DFT results

| Crystal | Case | Functional | Remark | Result |
|---|---|---|---|---|
| the reaction SiH2I* → SiH2* + I* on Ru/Si-terminated CsCl-type RuSi(110) | - | optB88-vdW//rev-vdW-DF2 | not checked against measurements | reaction energy (each species adsorbed separately) -0.04 eV |
| formation of TiF2* and an adsorbed fluorine atom from TiF3* on silicon-terminated C49-type TiSi2(021) (Miller indices for a < c < b) | - | r2SCAN+rVV10//rev-vdW-DF2 | this method puts whole depositions too far uphill; the surface itself rearranges | reaction energy (each species adsorbed separately) 0.26 eV |
| the reaction Si(CH3)3(N(C(CH3)(NCH(CH3)2))(CH(CH3)2))* → iPr-amd* + Si(CH3)3* on Cu(111) | iPr-amd: N,N'-diisopropylacetamidinate | rev-vdW-DF2 | not checked against measurements | reaction energy (each species adsorbed separately) -0.21 eV |
| elementary step SiCl(CH3)2* + * → SiClCH3* + CH3* on Co(0001) | - | r2SCAN+rVV10//rev-vdW-DF2 | not checked against measurements | reaction energy (each species adsorbed separately) -0.02 eV |
| reaction Ru(acac)2(CO)2* + O* → Ru(acac)2(CO)* + CO2* on Ru(0001) | acac: acetylacetonate | RPBE//rev-vdW-DF2 | this method puts whole depositions too far uphill | reaction energy (each species adsorbed separately) 0.77 eV |
| splitting of surface-bound HF into adsorbed fluorine and hydrogen atoms on Al/Rh-terminated RhAl(110) | - | rev-vdW-DF2 | not checked against measurements | reaction energy (each species adsorbed separately) -1.09 eV |
| NH2-functionalized α-cristobalite SiO2(101) (4.9 groups nm⁻²) | reaction NH2* + BuSH → SBu* + NH3 (BuSH = butanethiol), A = 1.63 nm² per cell | optB88-vdW//r2SCAN+rVV10 | not checked against measurements; the gaseous product is hardly bound there; the slab has a lower form; the surface is metastable, as it has a lower form | reaction energy (from the separated reactants to the adsorbed products) 0.02 eV |
| reaction of adsorbed MoCl with adsorbed H to give adsorbed Mo and adsorbed HCl on the Si-terminated (112) surface of tetragonal MoSi2 | - | optB88-vdW//rev-vdW-DF2 | this method puts whole depositions too far uphill | reaction energy (each species adsorbed separately) 2.42 eV |
| reaction SiCH3* → CH3* + Si* on Co/Si-terminated CoSi(100) precovered with 7.7 O per nm² | in-plane cell area 1.17 nm² | r2SCAN+rVV10//rev-vdW-DF2 | not checked against measurements; the surface itself rearranges; the energy of spin polarization is rev-vdW-DF2's; the layer rearranges into a lower form than its reference; the layer has a lower arrangement that the search missed; the slab's lower magnetic state isn't used | reaction energy (each species adsorbed separately) 0.06 eV |
| reaction Al(CH3CH(CH2)CH3)2* → Al(CH3CH(CH2)CH3)* + CH3CH(CH2)CH3* on Al-terminated θ-CuAl2(001) | - | r2SCAN+rVV10//rev-vdW-DF2 | this method puts whole depositions too far uphill | reaction energy (each species adsorbed separately) -0.23 eV |
| Cu2O(100) slab with 5.6 bridge-bonded OH per nm² (native Cu oxide model) | reaction RuO4 → RuO3* + O*, A = 1.43 nm² per cell | optB88-vdW//r2SCAN+rVV10 | not checked against measurements; its electronic state is in doubt | reaction energy (from the separated reactants to the adsorbed products) -0.64 eV |
| α-AlF3(01-12) with one extra AlF3 formula unit | ligand transfer F* + Si(CH3)4 → CH3* + SiF(CH3)3, which hands CH3 to the added Al atom (originally bonded to 5 F), surface area of 1.92 nm² per cell | r2SCAN+rVV10 | not checked against measurements; the product has a lower form | reaction energy (from the separated reactants to the separated products) 0.62 eV; desorption energy of the gaseous product 1.63 eV |